First-principles data

According to r²SCAN molecular dynamics, one impact of a neutral 25 eV Cl atom on clean Si(100) surface with the p(2×2) buckled-dimer reconstruction (incident along the normal, on a line that passes 1.79 Å from Si at the top and 0.84 Å from Si 1.4 Å below the top, slab at 0 K, depths below the host's highest atom, negative above it) (remark: one trajectory, not a mean) has a projectile depth in the 32.5 fs snapshot of 0.35 angstrom, a projectile depth in the 33.5 fs snapshot of 0.43 angstrom, a projectile depth in the 62.6 fs snapshot of 1.68 angstrom, a projectile depth in the 143.9 fs snapshot of 2.02 angstrom, a projectile depth in the 282.7 fs snapshot of 0.66 angstrom and a projectile depth in the 378.7 fs snapshot of -1.04 angstrom.